First-principles data

DFT (r2SCAN) predicts that a Ga atom (bonded to 5 O; 2.49 Å from the defect) at interstitial H (charge +1; as a hydroxyl; nearest metals Ga at 2.5 Å, Ga at 2.6 Å, In at 2.7 Å, In at 2.8 Å and In at 2.9 Å) in amorphous InGaO_x (In/Ga = 2/1) (remark: such values missed their lab check; a learned potential made the glass) has a nuclear quadrupole coupling constant C_Q of ⁷¹Ga of 10.2 MHz and a quadrupole asymmetry parameter η of 0.85.

hybrid DFT (HSE06) gives 1T-SnS2 (monolayer, free-standing), defect: Hf adatom (remark: depends on the cell's size; the same atoms are lower as another defect; a charge is only barely stable; such values missed their lab check) an ε(1-/0) − Ev of 2.34 eV, an Ec − ε(1-/0) of 0.19 eV and a Fermi-level position of the 0/-1 charge-state transition, with the vacuum level as zero of -5.11 eV.

DFT (r2SCAN) predicts that a Ga atom (bonded to 4 O at 1.82 to 1.90 Å) in amorphous In-Ga-Zn-O (In:Ga:Zn = 3:1:2) (quenched structure 2, no defects) (remark: such values missed their lab check; a learned potential made the glass) has a nuclear quadrupole coupling constant C_Q of ⁷¹Ga of 10.1 MHz and a quadrupole asymmetry parameter η of 0.70.

rev-vdW-DF2 predicts that *CH2C(C)CH → *CH2C(C)C + *H over Ru(0001) (remark: not checked against measurements) has an energy of reaction with all species adsorbed separately of 0.20 eV.

DFT (r2SCAN) gives interstitial O in amorphous In-Ga-Zn oxide (In:Ga:Zn = 1:3:6) (at a site where it rests at charge 0 as a peroxide ion, with O bonded to Zn at 1.96 Å, Zn at 1.98 Å, and O bonded to Zn at 2.01 Å, Zn at 2.07 Å, Fermi level at the conduction band minimum, against ½O2) (remark: a learned potential made the glass; not checked against measurements, and a related check on crystals missed; a single hole may be bound too weakly; one site in one model) a formation energy in charge state -1 of -0.30 eV.

DFT-PBEsol gives α-PbO2-type TiO2 with 4 Ga for Ti and 2 O vacancies in 8 formula units (most favorable arrangement found, no external stress) (remark: the same calculation in r2SCAN+rVV10 missed its lab check; the rutile cell is probably only metastable; the α-PbO2-type cell is probably only metastable; the α-PbO2-type cell is partly reconstructed; these methods wrongly put other TiO2 phases below rutile; the α-PbO2-type cell's phonons weren't tested) a relative energy (rutile = 0) of -188.5 meV per formula unit.

r²SCAN-D4//ωB97X-D3(BJ) predicts that gaseous Hf(NHMe)(OMe)3 (name: trimethoxo(methylamido)hafnium) (remark: not checked against measurements) has a VIE of 7.74 eV and an ionization energy (adiabatic) of 7.38 eV.

HSE06-D3(BJ)//r²SCAN+rVV10 predicts that the reaction O-Hf(NEtMe)3* + H2Se → O-Hf(NEtMe)2(SeH)* + HNEtMe (co-reactant's ligand exchange; following O-H* + Hf(NEtMe)4 → O-Hf(NEtMe)3* + HNEtMe; the grafted Hf is bonded to one O and one OH of the surface) on low-cristobalite SiO2(101) with 4.9 single silanol groups per square nanometre (A = 1.63 nm² per surface cell) (remark: r2SCAN+rVV10 missed its lab check on barriers; a lower path may exist) has an Ea from the adsorbed state of 0.65 eV and an energy of the transition state above the separated reactants of 0.13 eV.

rev-vdW-DF2 predicts that the WCl5* + H* → WCl4* + HCl* step on the (110) surface of W (remark: this method missed its lab check; the barrier may be far too high, as the path may not begin at the reactant's lowest pose; only an estimate, as no saddle converged) has an activation energy relative to the separately adsorbed reactants of 2.32 eV.

B2GP-PLYP-D3(BJ)//ωB97X-D3(BJ) gives the gas-phase dissociative ionization e⁻ + Rh(MeCp)(CO)2 → Rh(MeCp)(CO)⁺ + CO + 2 e⁻ (remark: not checked against measurements) a thermochemical onset at 0 K of 9.22 eV.

hybrid DFT (HSE06) predicts that an O vacancy near the interface of amorphous HfO2 on amorphous In3GaZn2O8 (5.5 Å into the amorphous In3GaZn2O8 from interface 2, at a site bonded to 1 Ga + 1 In + 1 Zn) (remark: one site in one model; a nearby site is lower; a lower state of another sort isn't counted; not converged with the cell's size; a lower structure may be missing; this method missed its lab check) has an effective correlation energy U_eff at charge state +1 of -0.57 eV.

a collision-limit estimate on CCSD(T)//PBE0-D3(BJ) predicts that the gas-phase reaction WO(OEt)4 → WO(OEt)3 + OEt (remark: not checked against measurements) has a log₁₀ of the upper-bound high-pressure-limit rate coefficient in s⁻¹ at 200 °C of -20.6, a log₁₀ of the upper-bound high-pressure-limit rate coefficient in s⁻¹ at 300 °C of -13.3 and a log₁₀ of the upper-bound high-pressure-limit rate coefficient in s⁻¹ at 400 °C of -8.2.